DFT results

Ga2MgO6Sn [R3, rhombohedral]; r2SCAN shifted to the HSE06 gap; ordinary index no at 589 nm (E ⊥ c) 1.93; real part of the refractive index for E ∥ c at 589 nm 1.91
KNaPdTe2 [Cmc21, orthorhombic]; r2SCAN+rVV10 shifted to the HSE06 gap; index of refraction along a at a wavelength of 589 nm 5.28; b-axis refractive index at 589 nm 2.99; real part of the refractive index for E ∥ c at 589 nm 3.36
C8H5Br3FNO [P-1]; r2SCAN+rVV10 shifted to the HSE06 gap; principal refractive index at 589 nm (56° from b) 1.76; principal refractive index at 589 nm (37° from b) 1.93; real part of the refractive index at 589 nm with the electric field 35° off the a axis 2.01
CoCs2Pt2Se4 [Fmmm, orthorhombic]; r2SCAN+rVV10 shifted to the HSE06 gap; index of refraction along a at a wavelength of 589 nm 3.06; b-axis refractive index at 589 nm 2.94; real part of the refractive index for E ∥ c at 589 nm 2.84
F4NiSr [P21/c, monoclinic]; r2SCAN+U shifted to the HSE06 gap; refractive index at 589 nm nearly normal to the bc plane 1.50; b-axis refractive index at 589 nm 1.52; refractive index (589 nm, 3° from c) 1.52
Ca4Ce3N8Np [R-3m, rhombohedral]; r2SCAN shifted to the HSE06 gap; ordinary index no at 589 nm (E ⊥ c) 3.49; real part of the refractive index for E ∥ c at 589 nm 2.52
C13H15FO2 [P-1, triclinic]; r2SCAN+rVV10 shifted to the HSE06 gap; principal refractive index at 589 nm (25° from b) 1.57; refractive index (589 nm, 41° from c) 1.77; real part of the refractive index at 589 nm with the electric field 40° off the a axis 1.78
AgCs4CuP2 [C2/m, monoclinic]; r2SCAN+rVV10 shifted to the HSE06 gap; b-axis refractive index at 589 nm 2.58; real part of the refractive index at 589 nm with the electric field 28° off the a axis 3.32; refractive index (589 nm, 27° from c) 3.54
TlLa5S8 [I-4]; r2SCAN shifted to the HSE06 gap; ordinary index no at 589 nm (E ⊥ c) 2.94; real part of the refractive index for E ∥ c at 589 nm 2.91
O13P2Te4 [P21/c, monoclinic]; r2SCAN+rVV10 shifted to the HSE06 gap; real part of the refractive index at 589 nm with the electric field 49° off the a axis 2.04; b-axis refractive index at 589 nm 2.04; refractive index (589 nm, 21° from c) 2.10
BaZnMnF7 [P21/c]; r2SCAN+U shifted to the HSE06 gap; real part of the refractive index at 589 nm with the electric field 20° off the a axis 1.54; b-axis refractive index at 589 nm 1.58; refractive index (589 nm, 24° from c) 1.61
ErMo2O8Tl [P-3m1, trigonal]; r2SCAN shifted to the HSE06 gap; ordinary index no at 589 nm (E ⊥ c) 1.93; real part of the refractive index for E ∥ c at 589 nm 1.96
double perovskite IrLiNd2O6; r2SCAN shifted to the HSE06 gap; n (λ = 589 nm, E nearly ⊥ ab) 2.25; real part of the refractive index at 589 nm with the electric field 9° off the a axis 2.16; b-axis refractive index at 589 nm 2.92
Au2Cs2S4Sn [Fddd, orthorhombic]; r2SCAN+rVV10 shifted to the HSE06 gap; index of refraction along a at a wavelength of 589 nm 2.44; b-axis refractive index at 589 nm 2.31; real part of the refractive index for E ∥ c at 589 nm 2.35
Cl2MnO2Pb2 [C2/m, monoclinic]; r2SCAN+U+rVV10 shifted to the HSE06 gap; n (λ = 589 nm, E nearly ⊥ ab) 2.19; real part of the refractive index at 589 nm with the electric field 3° off the a axis 2.23; b-axis refractive index at 589 nm 2.25
CaMnOS [Pnma, orthorhombic]; r2SCAN shifted to the HSE06 gap; index of refraction along a at a wavelength of 589 nm 2.16; b-axis refractive index at 589 nm 2.30; real part of the refractive index for E ∥ c at 589 nm 2.18